Calculations on cubic perovskite BaMoO3 in Pm-3m (+2% biaxial strain in the (110) plane) with AM05 (remark: doubtful: the k-mesh, or the interpolation on it, may be too coarse) yield a DOS within ~0.2 eV of EF of 0.387 states/eV per atom.
With LDA, we obtain for Si3GeSn2 in Cm a DOS within ~0.2 eV of EF of 0.067 states/eV per atom.
With LDA, we obtain for A15 Ta3Au a DOS within ~0.2 eV of EF of 1.387 states/eV per atom.
With PBEsol, we obtain for HfHg2 in Fd-3m a DOS within ~0.2 eV of EF of 1.098 states/eV per atom.
With LDA (VWN), we obtain for ordered Ta0.5Nb0.5Cr2 in F-43m a DOS within ~0.2 eV of EF of 1.112 states/eV per atom.
With revPBE, we obtain for Nb4MoN5 in R-3m (remark: doubtful) a DOS within ~0.2 eV of EF of 0.496 states/eV per atom.
With revPBE+D3(BJ), we obtain for CaTl2Si2 in P4mm (-0.5% biaxial strain in the (110) plane) (remark: doubtful) a DOS within ~0.2 eV of EF of 0.251 states/eV per atom.
With PBEsol, we obtain for CoAuAl in P3m1 a DOS within ~0.2 eV of EF of 0.737 states/eV per atom, an average Fermi velocity of 3.184 10⁵ m/s, a spin polarization around the Fermi energy of -37.16 % and a maximum spin magnetic moment on a single atom of 0.952 μB.